Computed values

Ta2ZrC (Cmmm, no. 65); hybrid DFT (HSE06) (remark: doubtful: it includes the strain energy of another functional's geometry); heat of formation -0.5 eV per atom
ordered GeS0.8Te0.2 (R-3m, no. 166); PET-OMat-S (machine-learned potential); heat of formation -0.2 eV per atom
CdGeAsSb (Cc, no. 9); TM (remark: doubtful: it includes the strain energy of another functional's geometry); heat of formation 0.1 eV per atom
CuSr (R-3m, no. 166); r²SCAN+SOC; heat of formation -0.1 eV per atom
NaICl2 (P63/mmc); WC; heat of formation -1.2 eV per atom
SnAgCa2 (P4/mmm, no. 123); r²SCAN+SOC; heat of formation -0.5 eV per atom
AuRhSr2N (P4/mmm, no. 123); PET-OMat-S (machine-learned potential); heat of formation -0.7 eV per atom
SrPb2SnTe4 (P2/m); DFT (r2SCAN); heat of formation -0.8 eV per atom
TaNbPt2Pd8 (C2/m); AM05 (remark: doubtful: it includes the strain energy of another functional's geometry); heat of formation -0.4 eV per atom
CuAgO2 (Pmmm, no. 47); MACE-MPA-0 (machine-learned potential); heat of formation -0.5 eV per atom
InBi2Se4Cl (C2/m, no. 12); PBEsol+D3; heat of formation -0.6 eV per atom
CrCu3As2 (P-4m2); PET-OMat-S (machine-learned potential); heat of formation 0.0 eV per atom
HgPb5Se3Te3 (P3m1, no. 156); DFT (r2SCAN); heat of formation -0.5 eV per atom
Pb3Cd2S3Te2 (R3m); DFT (r2SCAN); heat of formation -0.6 eV per atom
Zn2AsBr (I-42d, no. 122); SevenNet-0 (machine-learned potential); heat of formation -0.4 eV per atom
Ni2PbO4 (Fd-3m); MS2 (remark: doubtful: it includes the strain energy of another functional's geometry); heat of formation -1.1 eV per atom